Calculated properties

In4GaAs3Bi2 (space group Imm2) by MACE-MPA-0 (machine-learned potential) -> lowest optical phonon at the zone centre (negative if imaginary) -78.71 cm⁻¹
La2PdNiBi2 (space group P-6m2) by GGA-PBEsol -> lowest optical phonon at the zone centre (negative if imaginary) -67.58 cm⁻¹
beryllium cadmium mercury telluride BeCdHgTe3 (space group P3m1) by MACE-MPA-0 (machine-learned potential) -> lowest optical phonon at the zone centre (negative if imaginary) 22.70 cm⁻¹
intermetallic TaPd2Cu (space group I4/mmm) by PET-OMat-S (machine-learned potential) -> lowest optical phonon at the zone centre (negative if imaginary) 136.6 cm⁻¹
indium aluminum zinc oxide InAlZnO4 (space group R3m) by GGA-PBEsol -> lowest optical phonon at the zone centre (negative if imaginary) 93.17 cm⁻¹, mean electronic relative permittivity 4.094, long-wavelength refractive index (mean over directions) 2.023
HgZnSSe (space group R3m) by GGA-PBEsol -> lowest optical phonon at the zone centre (negative if imaginary) 32.30 cm⁻¹
L12 TiPd3, (111) in-plane biaxial strain of +2.4%, no out-of-plane cell relaxation by SevenNet-l3i5 (machine-learned potential) -> lowest optical phonon at the zone centre (negative if imaginary) -69.73 cm⁻¹
InBr (space group Cmcm) by GGA-PBEsol -> lowest optical phonon at the zone centre (negative if imaginary) 22.93 cm⁻¹